{"compound": "LaGeSe3", "space_group": "P21/c", "method": "strained cells' levels (r2SCAN, without spin-orbit coupling)", "holes' deformation potential [eV]": 0.9}
{"compound": "tetragonal Ba4In2Te2Se5", "space_group": "P4/mbm", "method": "strained cells' levels (r2SCAN, without spin-orbit coupling)", "electrons' deformation potential [eV]": 1.2}
{"compound": "antiperovskite Sr3GeO", "space_group": "Pnma", "method": "HSE06 hybrid DFT", "lattice thermal conductivity along a at 300 K by the Boltzmann equation in HSE06 [W/(m K)]": 1.92, "lattice thermal conductivity along b at 300 K by the Boltzmann equation in HSE06 [W/(m K)]": 1.97, "lattice thermal conductivity along c at 300 K by the Boltzmann equation in HSE06 [W/(m K)]": 2.02, "free path beyond which half of the heat is carried at 300 K by the Boltzmann equation in HSE06 [nm]": 7.9, "mean lattice thermal conductivity with one isotope of each element at 300 K by the Boltzmann equation in HSE06 [W/(m K)]": 1.99, "share of the heat-carrying phonons' scattering that is by four-phonon collisions at 300 K by the Boltzmann equation in HSE06 [%]": 11.5}
{"compound": "orthorhombic Zr2Be2Tl(061)", "space_group": "Cmmm", "method": "r2SCAN meta-GGA", "surface energy [J/m²]": 1.9}
{"compound": "hexagonal Sc2CSb(10-12)", "space_group": "P63/mmc", "method": "r2SCAN meta-GGA", "work function [eV]": 3.1}
{"compound": "orthorhombic Mg3Te2Se", "space_group": "Cmc21", "system": "temperature: 600, bands: hse06, carriers: holes, doping: 19", "method": "AMSET without the carriers' screening of phonons (r2SCAN's bands fitted to HSE06's, with spin-orbit coupling)", "mobility of holes at 600 K by AMSET [cm²/(V s)]": 4, "mobility of holes at 600 K by AMSET along the second-best axis [cm²/(V s)]": 4, "share of polar phonons in the pure crystal's scattering of holes at 600 K [%]": 91, "rate at which polar phonons scatter holes in the pure crystal at 600 K [per ps]": 233.1, "mobility with 10¹⁹ holes per cm³ at 600 K by AMSET [cm²/(V s)]": 3, "conductivity with 10¹⁹ holes per cm³ at 600 K by AMSET [S/cm]": 5}
{"compound": "CdFeO4", "space_group": "P2/c", "method": "r2SCAN meta-GGA", "largest atomic moment [μB]": 2.12, "magnetisation [T]": 0.00, "lead of parallel spins over the best other order [meV per magnetic atom]": -74}
{"compound": "monoclinic Li3Ta12O31", "space_group": "Pm", "method": "r2SCAN meta-GGA", "width of the clear window above the lowest plasmon [eV]": 2.82, "width of the hyperbolic range of photon energy [eV]": 0.54, "chroma C*": 3, "lightness L*": 45, "redness a*": 0.00, "yellowness b*": -3}
{"compound": "tetragonal KLiTe(001)", "space_group": "P4/nmm", "method": "r2SCAN+rVV10", "surface energy [J/m²]": 0.2}
{"compound": "orthorhombic Sr2Ge", "space_group": "Pnma", "system": "temperature: 300, mass of: Ge, mass: 12.0", "method": "Boltzmann equation in r2SCAN, with Ge's mass set to 12", "mean lattice thermal conductivity at 300 K by the Boltzmann equation in r2SCAN, with one element's mass changed [W/(m K)]": 1.66, "lattice thermal conductivity in its best direction at 300 K by the Boltzmann equation in r2SCAN, with one element's mass changed [W/(m K)]": 1.83, "lattice thermal conductivity in its worst direction at 300 K by the Boltzmann equation in r2SCAN, with one element's mass changed [W/(m K)]": 1.52, "ratio of the best direction's lattice thermal conductivity to the worst's at 300 K by the Boltzmann equation in r2SCAN, with one element's mass changed": 1.20, "mean lattice thermal conductivity with one isotope of each element at 300 K by the Boltzmann equation in r2SCAN, with one element's mass changed [W/(m K)]": 1.68, "mean width of the phonons, as a share of their frequency, at 300 K by the Boltzmann equation in r2SCAN, with one element's mass changed [%]": 2.34}
{"compound": "monoclinic InAsTe3", "space_group": "P21/c", "method": "r2SCAN meta-GGA", "shear modulus [GPa]": 10, "Young's modulus [GPa]": 25}
{"compound": "monoclinic NaV2O4", "space_group": "C2/c", "method": "r2SCAN+U, with HSE06's ε∞", "static dielectric constant": 35}
{"compound": "orthorhombic Cs2Te5(010)", "space_group": "Cmcm", "method": "r2SCAN meta-GGA", "ionization potential [eV]": 3.6}
{"compound": "tetragonal LiY2AlO", "space_group": "P4/mmm", "method": "r2SCAN meta-GGA", "density [g/cm³]": 4.07, "energy above competing phases [meV/atom]": -8, "cohesive energy [eV/atom]": 4.75, "states at Fermi level [per eV per atom]": 0.16}
{"compound": "rhombohedral BiCuP2S6", "space_group": "R-3", "method": "r2SCAN+rVV10", "calculated least direct gap [eV]": 2.49}
{"compound": "cubic La12Ni6Sb", "space_group": "Im-3", "method": "r2SCAN meta-GGA", "net magnetic moment [μB per atom]": 0.0}